Calculated properties

bixbyite In2O3 (Ia-3), Li on In's site, C2-symmetric In site, charge +1, 1 unpaired electron, no free-carrier scattering, 1e20 defects/cm³ by PBEsol (partly with r²SCAN force constants) + T-matrix and Boltzmann transport (remark: the same calculation in r2SCAN missed its lab check on dopants that give free carriers; the defect's scattering is probably a little low; leaves out scattering by the defect's spin or reorientation) => κph at T = 200 K 12.9 W/(m K), κph at T = 400 K 7.07 W/(m K), κph at T = 600 K 5.11 W/(m K)
beta-Ga2O3 (C2/m), Ce on Ga's site, octahedral Ga site, charge +1, no free-carrier scattering, 1e20 defects/cm³, averaged over directions by PBEsol (partly with r²SCAN force constants) + T-matrix and Boltzmann transport (remark: the same calculation in r2SCAN missed its lab check on dopants that give free carriers; the defect's scattering is probably a little low) => κph at T = 200 K 17.3 W/(m K), κph at T = 400 K 9.30 W/(m K), κph at T = 600 K 6.51 W/(m K)
C (Fd-3m), Cr on C's site, charge +1, 1 unpaired electron, no free-carrier scattering, 1e20 defects/cm³ by r²SCAN + T-matrix and Boltzmann transport (remark: this method missed its lab check on dopants that give free carriers; leaves out scattering by the defect's spin or reorientation; rough, as its electronic state depends on the k-points; sensitive to a small gap between the defect's levels) => κph at T = 200 K 751 W/(m K), κph at T = 400 K 424 W/(m K), κph at T = 600 K 380 W/(m K)
4H-CSi (P6_3mc, #186), barium incorporated on the carbon sublattice, 4H polytype, hexagonal (h) C site, charge +2, 2 unpaired electrons, no free-carrier scattering, 1e20 defects/cm³, averaged over directions by PBEsol (partly with r²SCAN force constants) + T-matrix and Boltzmann transport (remark: the same calculation in r2SCAN missed its lab check on dopants that give free carriers; the defect's scattering is probably a little low; leaves out scattering by the defect's spin or reorientation; from a small supercell, whose images affect the defect strongly; sensitive to a small gap between the defect's levels) => κph at T = 200 K 143 W/(m K), κph at T = 400 K 93.8 W/(m K), κph at T = 600 K 72.4 W/(m K)
c-BN, molybdenum interstitial defect, neutral, 1e20 defects/cm³ by PBEsol (partly with r²SCAN force constants) + T-matrix and Boltzmann transport (remark: the same calculation in r2SCAN missed its lab check; from a small supercell, whose images affect the defect strongly) => κph at T = 200 K 231 W/(m K), κph at T = 400 K 160 W/(m K), κph at T = 600 K 151 W/(m K)
c-BP, tantalum interstitial defect, charge +1, no free-carrier scattering, 1e20 defects/cm³ by HSE06 (partly with r²SCAN force constants) + T-matrix and Boltzmann transport (remark: the same calculation in r2SCAN missed its lab check on dopants that give free carriers; from a small supercell, whose images affect the defect strongly) => κph at T = 200 K 108 W/(m K), κph at T = 400 K 65.3 W/(m K), κph at T = 600 K 52.3 W/(m K)